First-principles data

According to LAK on r2SCAN geometries, an In atom (bonded to 6 O; 2.64 Å from the defect) at interstitial H (charge +1; as a hydroxyl; nearest metals Zn at 2.4 Å, Zn at 2.4 Å, In at 2.6 Å, Zn at 2.7 Å and In at 2.9 Å) in a-InGaZnO4 (cooling rate 3 K/ps) (remark: such values missed their lab check, which had only other elements; a learned potential made the glass) has a ¹¹⁵In nuclear quadrupole coupling constant (C_Q) of -161 MHz.